Calculated properties

crystal & space group & system & measured & method & remark & result \\
\hline
BAs & - & 2D sheet & - & revPBE+D3(BJ) & - & in-plane ⟨Y$_{2D}$⟩ 118.7 N/m \\
rhombohedral ordered PbS$_{0.5}$Se$_{0.5}$ & R$\bar{3}$m, No. 166 & - & - & rSCAN & doubtful: it includes the strain energy of another functional's geometry & relative energy vs. the Amm2 polymorph -46.10 meV/atom \\
LiO & P42/mmc & - & Li2O2 (P63/mmc): formation enthalpy -636 kJ/mol (298 K) & AM05 & - & formation energy -1.1 eV per atom \\
LaNdO3 & P3m1 & -1.6% biaxial strain in the (0001) plane & - & LDA & - & cell volume per atom 15 A^3/atom \\
cubic Sn$_4$Ge$_3$C & P$\bar{4}$3m, No. 215 & - & - & LDA & - & average DOS within approximately ±0.2 eV of the Fermi level 0.106 states/eV per atom; Hill-averaged shear modulus G$_H$ 34.11 GPa; polycrystalline Young's modulus (Hill) 87.67 GPa; C$_{11}$ 101.2 GPa; C$_{12}$ 51.37 GPa; C$_{44}$ 42.10 GPa \\
orthorhombic PtPd$_3$Ge$_2$Si$_2$ & Amm2, No. 38 & - & - & r2SCAN+rVV10 & - & average DOS within approximately ±0.2 eV of the Fermi level 0.212 states/eV per atom \\
rhombohedral ordered AlAs$_{0.5}$Sb$_{0.5}$ & R3m, No. 160 & under biaxial strain of -0.75% in the (0001) plane & - & PBE+D3(BJ) & without LO-TO splitting & highest phonon wavenumber at q = 0 (without LO–TO splitting) 365 cm-1 \\
monoclinic Ga$_5$AlP$_6$ & Cm, No. 8 & under biaxial strain of -1% in the (001) plane & - & GFN1-xTB (tight binding) & - & strain energy per atom 2.140 meV/atom; average in-plane normal stress (+ tensile, − compressive) -1.578 GPa \\
CrN & P63mc & - & - & PBEsol & - & average DOS within approximately ±0.4 eV of the Fermi level 0.628 states/eV per atom \\
monoclinic HfMoAs$_4$ & Cm, No. 8 & - & - & MS2 & doubtful: it includes the strain energy of another functional's geometry & formation energy -0.5 eV per atom \\
GeSi3C3Sn & P3m1 & - & - & PBEsol & - & lattice parameter a 3.348 angstrom; lattice parameter c 11.50 angstrom; crystal density 4.635 g/cc; mean nearest-neighbour distance 1.988 angstrom; shortest bond length from Ge to its first coordination sphere 2.283 angstrom; longest Ge–X distance (X = first-shell neighbor) 2.381 angstrom \\
Zn4Hg2SeSTe4 & C2 & - & - & LDA & doubtful: the gap is so narrow that the bands may be crossed or inverted & calculated band gap 0.1 eV \\
hexagonal BeSiP$_2$ & P$\bar{6}$m2, No. 187 & - & - & r²SCAN & doubtful: it includes the strain energy of another functional's geometry & formation energy 0.4 eV per atom \\
Si2GeO6 & C2 & - & - & GW (G0W0@PBE) & - & calculated band gap 7.8 eV \\
Sn2SSe & R-3m & - & - & PBEsol & - & formation energy -0.4 eV per atom \\
DyHf2Zr & Pmm2 & - & - & PET-OMat-S (machine-learned potential) & - & bulk modulus K 79 GPa \\